crystal; system; method; remark; result
underdense amorphous InGaZnO₄ of density 4.75 g/cm³; "Ga atom (bonded to 4 O; 3.29 Å from the defect) at an O vacancy holding two H (charge +2; as one H on metal and a hydroxyl; the missing O was bonded to 2 In and 1 Ga; nearest metals Ga at 1.7 Å, In at 2.0 Å, In at 2.4 Å, Ga at 3.3 Å and Zn at 3.8 Å)"; LAK on r²SCAN geometries; "such values missed their lab check; a learned potential made the glass"; ⁷¹Ga NMR quadrupolar coupling parameter C_Q 33.5 MHz
Ga₂O₃ in the amorphous state; Ga atom (bonded to 4 O at 1.84 to 1.87 Å), pristine structure from quench run 1; HSE06 on r²SCAN geometries; "such values missed their lab check; a learned potential made the glass; the sign means little, as η is near 1"; ⁷¹Ga NMR quadrupolar coupling parameter C_Q 13.4 MHz
a-GaZnO (Ga:Zn = 2:1); Ga atom (bonded to 4 O at 1.80 to 1.90 Å), pristine structure from quench run 2; r²SCAN with semicore states; "such values missed their lab check; a learned potential made the glass"; ⁷¹Ga NMR quadrupolar coupling parameter C_Q -17.5 MHz
non-crystalline In–Ga–Zn oxide with [In]:[Ga]:[Zn] = 2:1:1; "Ga atom (bonded to 4 O; 2.65 Å from the defect) at an O vacancy (charge +2; the missing O was bonded to 2 In and 1 Ga; nearest metals In at 2.2 Å, Ga at 2.7 Å, Zn at 2.7 Å, In at 2.7 Å and Zn at 3.0 Å)"; r2SCAN; "such values missed their lab check; a learned potential made the glass"; "⁷¹Ga NMR quadrupolar coupling parameter C_Q -27.6 MHz; quadrupolar asymmetry 0.88"
a-GaZnO (Ga:Zn = 5:1); Ga atom (bonded to 4 O at 1.82 to 1.88 Å) (the higher in coupling of 2 such), pristine structure from quench run 1; LAK on r²SCAN geometries; "such values missed their lab check; a learned potential made the glass"; ⁷¹Ga NMR quadrupolar coupling parameter C_Q 16.5 MHz
non-crystalline In–Ga–Zn oxide with [In]:[Ga]:[Zn] = 2:1:2; "Ga atom (bonded to 5 O; 2.77 Å from the defect) at interstitial H (charge -1; as a hydroxyl; nearest metals Zn at 2.4 Å, Ga at 2.5 Å, Ga at 2.6 Å, In at 2.8 Å and Ga at 2.8 Å)"; HSE06 on r²SCAN geometries; "such values missed their lab check; a learned potential made the glass; the structure isn't a minimum in HSE06; it may ionize in a larger cell; metals trap two of the electrons, and in HSE06 such forms are almost never as stable as charge +1; includes a lasting rearrangement of the glass"; ⁷¹Ga NMR quadrupolar coupling parameter C_Q 8.0 MHz
a-InGaO (In:Ga = 1:1); "Ga atom (bonded to 4 O; to 5 O without the defect; 3.03 Å from the defect) at interstitial H (charge +1; as a hydroxyl; nearest metals In at 2.7 Å, In at 2.7 Å, In at 2.7 Å, Ga at 3.0 Å and In at 3.3 Å)"; LAK on r²SCAN geometries; "such values missed their lab check; a learned potential made the glass"; ⁷¹Ga NMR quadrupolar coupling parameter C_Q -16.8 MHz